DFT results

r2SCAN+U (on a learned potential's structures, which DFT didn't relax again where its forces were small, with any size correction from that potential's own relaxations) predicts that columbite-type zinc metavanadate (remark: here with no correction for the supercell's size) has a diffusion barrier of interstitial hydrogen along the most favourable path of 0.799 eV.
r2SCAN (on a learned potential's structures, which DFT didn't relax again where its forces were small, with any size correction from that potential's own relaxations) gives tugarinovite (molybdenum dioxide) (ion: H, by: interstitial, directions: 1) a diffusion barrier of interstitial hydrogen along the most favourable path of 1.007 eV.
r2SCAN (on a learned potential's structures, which DFT didn't relax again where its forces were small, with any size correction from that potential's own relaxations) predicts that M'-type lutetium tantalate has a diffusion barrier of interstitial hydrogen along the most favourable path of 0.37 eV.
r2SCAN (on a learned potential's structures, which DFT didn't relax again where its forces were small, with any size correction from that potential's own relaxations) gives BaZn(BO3)F (space group P-6) a diffusion barrier of interstitial hydrogen along the most favourable path of 1.117 eV.
r2SCAN (on a learned potential's structures, which DFT didn't relax again where its forces were small, with any size correction from that potential's own relaxations) predicts that MoO6Sc2 (space group P321) (ion: H, by: interstitial, directions: 1) has a diffusion barrier of interstitial hydrogen along the most favourable path of 1.099 eV.
r2SCAN (on a learned potential's structures, which DFT didn't relax again where its forces were small, with any size correction from that potential's own relaxations) gives La2O4Zn (space group Pnma) a diffusion barrier of interstitial hydrogen along the most favourable path of 0.373 eV.
r2SCAN (on a learned potential's structures, which DFT didn't relax again where its forces were small, with any size correction from that potential's own relaxations) predicts that Ho2O6W (space group P2/c) has a diffusion barrier of interstitial hydrogen along the most favourable path of 0.524 eV.
r2SCAN+U (on a learned potential's structures, which DFT didn't relax again where its forces were small, with any size correction from that potential's own relaxations) gives forsterite (magnesium orthosilicate) a diffusion barrier of interstitial hydrogen along the most favourable path of 0.222 eV.
r2SCAN (on a learned potential's structures, which DFT didn't relax again where its forces were small, with any size correction from that potential's own relaxations) gives MgO4SnZn (space group P4122) (ion: H, by: interstitial, directions: 1) a diffusion barrier of interstitial hydrogen along the most favourable path of 0.37 eV.
r2SCAN (on a learned potential's structures, which DFT didn't relax again where its forces were small, with any size correction from that potential's own relaxations) gives MoW7 (space group R-3m) (ion: H, by: interstitial, directions: 1) a diffusion barrier of interstitial hydrogen along the most favourable path of 0.29 eV.
r2SCAN+U (on a learned potential's structures, which DFT didn't relax again where its forces were small, with any size correction from that potential's own relaxations) predicts that Mn3V2O8 (space group Cmce) (ion: H, by: interstitial, directions: 1) has a diffusion barrier of interstitial hydrogen along the most favourable path of 0.46 eV.
r2SCAN (on a learned potential's structures, which DFT didn't relax again where its forces were small, with any size correction from that potential's own relaxations) predicts that A-type yttrium oxide has a diffusion barrier of interstitial hydrogen along the most favourable path of 0.295 eV.